First-principles data

Si-site Ir in alpha-quartz silica (P3₂21, no. 154) (charge -3, spin 1, about C1 symmetry, nucleus: O with 1 Si at 1.69 Å and 1 Ir at 1.91 Å, part of the defect, 1.91 Å from the atom with the most spin) was studied in r2SCAN on HSE06 geometries (remark: the ground state is unsure; the sign means little, as η is near 1), where its oxygen-17 quadrupole coupling constant (QCC) equals -6.29 MHz.

Substitutional Ga in c-silicon (charge state -1) was studied in HSE, where its Ga-Si bond length (4 nearest Si atoms) equals 2.38 Å and its Ga–Si stretching force constant for the 4 nearest Si neighbors equals 7.4 eV/Å².

Within PBEsol ΔSCF on r2SCAN+rVV10 geometries, a Hf atom (in C6H18HfN3; bonded to 3 N, and to 2 O of the surface) of the adsorbed product of the step O-H* + HfCp(NMe2)3 → O-Hf(NMe2)3* + CpH on hydroxylated monoclinic HfO2(-111), with 2.3 terminal OH and 2.3 bridging OH per nm² (coverage 0.76 per nm²) (remark: its lab check passed, but had no case like this; the product may have lower forms; less sure for a transition metal in a compound) is found to have a Hf 4f7/2 chemical shift referenced to the substrate's own Hf 4f7/2 line of -0.67 eV.

Within rev-vdW-DF2, the Langmuir–Hinshelwood step N(CH₃)₂* + N₂H₄* → HN(CH₃)₂* + NH₂NH* on Mo(110) (remark: this method missed its lab check) is found to have an activation barrier with respect to the separately adsorbed reactants of 0.58 eV.

Within harmonic transition-state theory on r2SCAN+rVV10//rev-vdW-DF2, BHOC(CH₃)(CHC(CH₃)(O))* → acac* + BH* on Ru(101̄1) (acac: acetylacetonate) (remark: the same calculation in rev-vdW-DF2 missed its lab check on barriers; a lower path, on which other bonds change too, may exist; the barrier may be too low, as DFT didn't follow the whole path) is found to have a log10 of the forward rate constant in s⁻¹ at 200 °C of 2.4, a log10 of the forward rate constant in s⁻¹ at 300 °C of 4.3, a log10 of the forward rate constant in s⁻¹ at 400 °C of 5.7 and a log10(k_rev/s⁻¹) at 300 °C, per site at unit coverages of -0.2.

Interstitial Ag in ZnInGaO4 (R3m) was studied in HSE (remark: a lower state may be missing; this method missed its lab check on levels), where its ZPL (e⁻ capture at q = +2) equals 2.41 eV, its Franck–Condon relaxation energy on electron trapping by the +2 charge state equals 0.98 eV, its mean phonon energy of the q → q − 1 electron-capture transition with q = +2 equals 59 meV, its S (Huang–Rhys, lower bound) for e⁻ capture at q = +2 equals 16.7, its classical barrier for nonradiative electron capture in the +2 charge state equals 0.51 eV and its free-to-bound emission peak (radiative electron capture, initial q = +2) equals 1.42 eV.

Within r²SCAN, interstitial H in beta-silicon nitride (ground-state configuration in each charge state) (remark: not checked against measurements) is found to have a relaxation volume in charge state +1 with the Fermi level at the valence band maximum of 2.0 Å^3, a relaxation volume in charge state +1 with the Fermi level at the conduction band minimum of 4.4 Å^3, a ∂E^f/∂ε_biax, (001) plane, tensile ε > 0, q = +1, E_F = VBM of -74 meV/% and a rate of change of formation energy with axial tensile strain, stress applied along [100] only, charge +1, electron chemical potential at the valence band maximum of -21 meV/%.

Within r2SCAN on r2SCAN+rVV10 geometries, a Co atom (bonded to 3 C and N, and to 2 Al and Ru of the surface) of intact adsorbed Co(CO)3(NO) on clean (110) surface of RuAl (surface concentration Γ = 1.00 nm⁻²) (remark: at best metastable, as a reacted form is lower) is found to have a ground-state partial charge on Co from Bader analysis of 0.29 e, a Bader charge of Co with the core hole (hole charge included) of 0.23 e and an adsorbate's uptake of Bader electrons in response to core ionisation (overstates the charge transfer) of 0.89.

a regular Zn-O bond near the interface of amorphous HfO2 on amorphous InGa3Zn2O8 (0.3 Å into the amorphous HfO2 from interface 1, total charge 0, reaction: Zn-O + H2 → Zn-H + H-O) was studied in r2SCAN+rVV10 (remark: one path at one site in one model; the bonds that change differ from those named; the end differs between HSE06 and r2SCAN; not checked against measurements), where its backward barrier equals 0.19 eV and its reaction energy equals -0.13 eV.

ZrCp(NMe2)3 adsorbed on TiN(111), with a full layer of O in the places of the next N, and H on one O in three (undissociated, 0.62 molecules/nm²) was studied in r2SCAN+rVV10 (remark: an idealized termination; at best metastable, as a reacted form is lower in r2SCAN+rVV10), where its deformation energy of the surface equals 0.01 eV, its ΔE_def of the adsorbate equals 0.06 eV, its interaction energy (E_int) of the distorted fragments, adsorbate and surface equals -1.06 eV and its nonlocal correlation contribution to the adsorption energy (dispersion) equals -0.65 eV.

an O vacancy near where SiO₂ meets the (112̄0) face of 4H-SiC (3.9 Å from interface 1 in a-SiO₂, coordinated by 2 Si) was studied in HSE (remark: one site in one model; this method missed its lab check), where its Fermi-contact term A_iso for Si-29, atom of highest spin density, q = +1 equals -1238.1 MHz.

The reaction O-H* + AlMe2(OiPr) → O-AlMe(OiPr)* + CH4 (AlMe2(OiPr) = isopropoxodimethylaluminium) on a-Al₂O₃ slab with 7.2 surface OH per nm² (lateral cell area 1.11 nm², under 10 Pa of gas) was studied in transition-state theory on optB88-vdW//r2SCAN+rVV10 (remark: r2SCAN+rVV10 missed its lab check on sticking probabilities; includes a surface proton's move; one patch of a glass that a learned potential made; the slab has a lower form; with estimated vibrations), where its lg(k/s⁻¹) for the reaction starting from the adsorbed state, 250 °C equals 6.3.